First-principles data

Formula & Symmetry & System & Functional & Result \\
\hline
Mg2MnN3 & P-1 & uniaxial strain ε = -3% along [001] & SOGGA11 & net magnetization 0.0 Bohr magnetons per atom \\
ilmenite-type ZnSnO3 & R-3 & - & BLYP & volume per atom 12 A^3/atom \\